We ran r²SCAN on La4Ag3Ga (P4/mmm) and found that its ε′(633 nm) is -4.8 and its dielectric loss factor ε″ at 633 nm wavelength is 15.

When SrY3Rh8 (R3m) is calculated with r²SCAN, the ε′(633 nm) is -16 and the dielectric loss factor ε″ at 633 nm wavelength is 20.

We ran r²SCAN+rVV10 on SrCa2Zn2Si2 (R-3m) and found that its ε′(633 nm) is 9.8 and its dielectric loss factor ε″ at 633 nm wavelength is 12.

When Y2CuSi (Amm2) is calculated with r²SCAN, the ε′(633 nm) is 0.36 and the dielectric loss factor ε″ at 633 nm wavelength is 16.

We ran r²SCAN on ScZn4 (I4/mmm) and found that its ε′(633 nm) is -5.4 and its dielectric loss factor ε″ at 633 nm wavelength is 11.

We ran r²SCAN on CaAgGa (C2/m) and found that its ε′(633 nm) is -7.4 and its dielectric loss factor ε″ at 633 nm wavelength is 20.

When MgRuCuGa (Pmmm) is calculated with r²SCAN, the ε′(633 nm) is -0.76 and the dielectric loss factor ε″ at 633 nm wavelength is 9.0.

When BaPd6Al12 (R-3m) is calculated with r²SCAN, the ε′(633 nm) is -0.69 and the dielectric loss factor ε″ at 633 nm wavelength is 25.

When BaIn2GaGe (Imm2) is calculated with r²SCAN, the ε′(633 nm) is -0.01 and the dielectric loss factor ε″ at 633 nm wavelength is 25.

We ran r²SCAN on FeNi4 (Immm) and found that its ε′(633 nm) is -9.7 and its dielectric loss factor ε″ at 633 nm wavelength is 26.

We ran r²SCAN on YMgAu6 (C2/m) and found that its ε′(633 nm) is -14 and its dielectric loss factor ε″ at 633 nm wavelength is 12.

When YbU(BO3)2 (R-3) is calculated with r²SCAN+U, the ε′(633 nm) is 3.7 and the dielectric loss factor ε″ at 633 nm wavelength is 0.04.